Calculated properties

hybrid DFT (HSE06) predicts that Cd3AsClI2 (Pm) has a calculated min. direct gap of 1.592 eV.
hybrid DFT (HSE06) predicts that MgCd3S4 (No. 160) has a calculated min. direct gap of 2.450 eV.
SevenNet-0 (machine-learned potential) gives La4Al3GaO12 (No. 2) (remark: without LO-TO splitting) a highest Γ-point phonon frequency of 707 cm-1.
Hartree-Fock gives Ga2In5As2Sb5 (R3m) a calculated min. direct gap of 5.116 eV.
DFT (PBEsol) gives Cs2PbI4 (C2/m) a lowest zone-center optical phonon frequency (negative if imaginary) of 31.35 cm-1, a mean clamped-ion dielectric constant of 4.459 and a n_avg (long-wavelength limit, mean over directions) of 2.112.
DFT (LDA) gives RbLaSnBr6 (No. 149) (remark: doubtful) an electron effective mass of 3.59 m_0.
r2SCAN+D3(BJ) predicts that Pb2MgI6 (No. 162) (remark: without LO-TO splitting) has a highest Γ-point phonon frequency of 188 cm-1.
hybrid DFT (HSE06) gives Mn2VO4 (No. 12) (remark: not the ground state) a magnetic moment of 1.57 μB per atom.
PET-OMAD-S (machine-learned potential) gives Ti3Cu (No. 123) a shear modulus (VRH average) of 35.52 GPa, an aggregate Young's modulus Y (VRH) of 96.41 GPa, an elastic stiffness coefficient c11 of 151.2 GPa, an elastic stiffness coefficient c12 of 68.55 GPa, an elastic stiffness coefficient c13 of 110.2 GPa and an elastic stiffness coefficient c33 of 154.2 GPa.
DFT (r2SCAN) gives ZrW2Mo2C5 (No. 156) an average volume per atom of 10.9 Å^3/atom.
rev-vdW-DF2 gives Pb3Zn2S2Te3 (No. 8) an average volume per atom of 31.6 Å^3/atom.
r2SCAN+D3(BJ) gives yttrium orthoaluminate (No. 62) (-1.2% strain applied along the [100] axis) a calculated min. direct gap of 6.221 eV.
rVV10 gives copper(III) fluoride (No. 12) (biaxially strained by -1.6% in the (001) plane) a maximum local spin moment of 1.101 Bohr magnetons, an E_strain of 2.598 meV per atom and an avg. in-plane stress (+ = tension) of -2.105 GPa.
SevenNet-0 (machine-learned potential) predicts that In2PAs (P3m1) (+2.4% biaxial strain in the (0001) plane) has an average volume per atom of 28.7 Å^3/atom.
vdW-DF-C09 gives ZrTiS4Br3Cl (No. 1) an electron effective mass of 2.70 m_0.
SevenNet-l3i5 (machine-learned potential) gives A15 Ta3Ge an average volume per atom of 17.2 Å^3/atom.
DFT (PBEsol) gives Be2CdSe3 (Cc) a m_h* (harmonic average over directions) of 0.403 m_0, a shear modulus (VRH average) of 34.49 GPa, an aggregate Young's modulus Y (VRH) of 88.44 GPa, a highest Γ-point phonon frequency of the simulation cell of 516.9 cm-1, a polycrystalline Poisson's ratio ν (Hill average) of 0.282 and a speed of sound (longitudinal, polycrystalline) of 4.727 km/s.
DFT (r2SCAN) gives WHfSi2 (No. 11) an average volume per atom of 15.5 Å^3/atom.
SevenNet-l3i5 (machine-learned potential) gives manganese aluminum (No. 221) (biaxially strained by +1% in the (111) plane) a lowest zone-center optical phonon frequency (negative if imaginary) of 292.9 cm-1.
PET-OMat-S (machine-learned potential) predicts that K4CdBi2 (R-3m) has a shear modulus (VRH average) of 5.39 GPa, an aggregate Young's modulus Y (VRH) of 13.65 GPa, an elastic stiffness coefficient c11 of 18.51 GPa, an elastic stiffness coefficient c12 of 5.21 GPa, an elastic stiffness coefficient c13 of 4.41 GPa and an elastic stiffness coefficient c33 of 22.29 GPa.
DFT (r2SCAN) gives CsLi2BiBr6 (R-3) (-1% biaxial strain in the (10-10) plane) a static dielectric constant ε_0 of 9.3.
DFT (LDA) gives Ti4As5 (No. 87) an average DOS within approximately ±0.2 eV of the Fermi level of 0.448 states/eV per atom.
DFT (LDA) gives ZnRh2 (No. 227) an average volume per atom of 14.5 Å^3/atom.
DFT (PBEsol) predicts that NaCrTiS4 (Cm) (at 2.5 GPa) has an average volume per atom of 18.6 Å^3/atom.
DFT (r2SCAN) gives In3Al2P2As3 (No. 160) (biaxially strained by +0.5% in the (0001) plane) an average volume per atom of 25.3 Å^3/atom.
DFT (PBEsol) gives Ba3In2As3P (No. 5) (at 2 GPa) (remark: without LO-TO splitting) a highest Γ-point phonon frequency of 310 cm-1.
AM05 gives B19 TiAu (biaxially strained by +1.5% in the (001) plane, cell otherwise fixed) a calculated band gap of 0.00 eV.
DFT (r2SCAN) predicts that GaAl2N2P (No. 8) has an average volume per atom of 13.7 Å^3/atom.
DFT (r2SCAN) predicts that Hf2ScN (No. 194) (-2.4% strain applied along the [11-20] axis) has a calculated band gap of 0.00 eV.
DFT (r2SCAN) gives NaCu3TiS4 (P-43m) a density ρ of 3.657 g/cm3, an average nearest-neighbor distance ⟨d_NN⟩ of 2.332 Å, an a-axis lattice constant of 5.614 Å and an avg. NN distance at the Cu site (4 neighbors) of 2.377 Å.
PET-OMat-S (machine-learned potential) gives Ta2Ru2NiCo3 (No. 12) an average volume per atom of 13.1 Å^3/atom.
AM05 predicts that CaHgSe2 (No. 166) (remark: doubtful: the cell is unstable against strain in DFT) has an elastic stiffness coefficient c44 of 17.58 GPa, a polycrystalline Poisson's ratio ν (Hill average) of 0.347, a speed of sound (longitudinal, polycrystalline) of 3.641 km/s, a polycrystalline shear wave velocity of 1.761 km/s and a Debye temperature Θ_D from the average sound velocity of 202.6 K.